{"formula": "C7Si5", "sg": "Pm", "xc": "r²SCAN", "mean atomic volume [A^3/atom]": 9.4}
{"formula": "PtCoAl", "sg": "C2/m", "xc": "GGA-PBEsol", "average of the 12 shortest interatomic distances from the Al site [angstrom]": 2.648}
{"formula": "Co3CuAl2", "sg": "P3m1", "case": "at 3 GPa", "xc": "r²SCAN", "average DOS within approximately ±0.2 eV of the Fermi level [states/eV per atom]": 0.478, "degree of spin polarisation around EF [%]": -28.87, "maximum atom-resolved spin moment [μB]": 1.719}
{"formula": "CdGeCl₆", "sg": "R3̄", "case": "using the CdSnCl₆ cell parameters", "xc": "SevenNet-0+D3(BJ) (machine-learned potential)", "VRH shear modulus G [GPa]": 9.78, "isotropic Young's modulus in the Voigt–Reuss–Hill (VRH) scheme [GPa]": 25.00, "C11 [GPa]": 30.03, "C12 [GPa]": 9.75, "C13 [GPa]": 12.06, "C33 [GPa]": 44.86}
{"formula": "Sc₂PdAg", "sg": "Fm3̄m", "xc": "AM05", "mean atomic volume [A^3/atom]": 18.4}
{"formula": "La₆BiSe₈", "sg": "Fm3̄m", "xc": "LDA", "mean atomic volume [A^3/atom]": 28.5}
{"formula": "Cs3Cu2Cl3IBr", "sg": "I-4m2", "xc": "HSE", "ρ_calc [g/cm³]": 3.925, "mean distance to the closest neighbouring atom [angstrom]": 2.897, "length of lattice vector a [angstrom]": 5.159, "c-axis lattice parameter [angstrom]": 26.67, "average distance from the Cu site to the atoms in its nearest-neighbour shell [angstrom]": 2.296}
{"formula": "Ti₃Cu₂In₃", "sg": "P6̄2m", "case": "under biaxial strain of +1.6% in the (0001) plane", "xc": "SevenNet-l3i5 (machine-learned potential)", "mean atomic volume [A^3/atom]": 18.0}
{"formula": "Ag₆ZnGa", "sg": "P6̄m2", "case": "under 3 GPa pressure", "xc": "r²SCAN", "mean atomic volume [A^3/atom]": 16.2}
{"formula": "V₃MoC₄", "sg": "P4/mmm", "xc": "MACE-MPA-0 (machine-learned potential)", "bulk modulus B0 [GPa]": 329}
{"formula": "Mg₂BiSbO₆", "sg": "R3̄", "xc": "r²SCAN", "electron effective mass [mₑ]": 0.79}
{"formula": "B3P2As", "sg": "Pmm2", "xc": "GW (G₀W₀@PBE)", "calculated band-gap energy [eV]": 1.75}
{"formula": "Lu2TaNbO8", "sg": "P2", "xc": "r²SCAN", "formation energy per atom [eV atom⁻¹]": -3.51}
{"formula": "Al₅GaSb₅As", "sg": "P1", "xc": "GGA-PBEsol", "lowest ω_opt(Γ) (< 0 if imaginary) [cm-1]": 58.19}
{"formula": "UNi₂P₂", "sg": "I4/mmm", "case": "uniaxial [110] strain of +1.5%", "xc": "r²SCAN", "average DOS within approximately ±0.2 eV of the Fermi level [states/eV per atom]": 0.668, "degree of spin polarisation around EF [%]": 39.76, "maximum atom-resolved spin moment [μB]": 2.173}
{"formula": "Ti6NiAl", "sg": "Pm-3", "case": "+0.5% biaxial strain in the (001) plane", "xc": "r2SCAN+rVV10", "calculated band-gap energy [eV]": 0.00}